Simulation summary

Formula; Space group; System; Functional; Remark; Result
K4LiCuAsBi; Cm; -; PBEsol; doubtful; reciprocal of the direction-averaged inverse hole effective mass 1.591 m₀
C8H20Cl4Se2Sn; #14; -; SG4; -; reciprocal of the direction-averaged inverse hole effective mass 3.076 m₀
GaAl6P2As5; #44; -; PBEsol; -; reciprocal of the direction-averaged inverse hole effective mass 0.265 m₀
SiF4; #15; -; r2SCAN+rVV10; doubtful; reciprocal of the direction-averaged inverse hole effective mass 6.756 m₀
Mg4Hg2S5Se; #156; -; r2SCAN; -; reciprocal of the direction-averaged inverse hole effective mass 0.326 m₀
InAl3P2SbAs; #8; +2% biaxial strain in the (100) plane, other dimensions held; PBEsol; -; "reciprocal of the direction-averaged inverse hole effective mass 0.208 m₀; E(ε) − E(0) 9.295 meV atom⁻¹; mean in-plane stress σ∥ (positive = tensile) 3.082 GPa"
orthorhombic antiperovskite Sr3SiO; -; +2.4% biaxial strain in the (001) plane; PBEsol; -; "reciprocal of the direction-averaged inverse hole effective mass 0.220 m₀; E(ε) − E(0) 7.790 meV atom⁻¹; mean in-plane stress σ∥ (positive = tensile) 2.050 GPa"
Cd2Ge3O8; #12; -; r2SCAN; doubtful; reciprocal of the direction-averaged inverse hole effective mass 1.865 m₀
CClN; #59; -; HSE06+D3; doubtful; reciprocal of the direction-averaged inverse hole effective mass 4.430 m₀
Ag3NbSe2Te2; #42; -; r2SCAN+rVV10+SOC; doubtful; reciprocal of the direction-averaged inverse hole effective mass 0.512 m₀
CaIn2Te4; #97; -4.5% biaxial strain in the (001) plane; LDA; -; reciprocal of the direction-averaged inverse hole effective mass 0.381 m₀
Cs2K2HfSe4; #21; -; SCAN; doubtful; reciprocal of the direction-averaged inverse hole effective mass 4.810 m₀